H adsorbed on clean InP(110), coverage 5.4 nm⁻², 1.47 nm^2 surface supercell by r2SCAN+rVV10 (remark: from a provisional projection) => baseline mean ICOHP per surviving In–P back bond, prior to modification, surface In that goes on to bond 1 added H -4.89 eV, post-modification mean ICOHP of surviving back bonds to P at surface In bonded to 1 added H -4.23 eV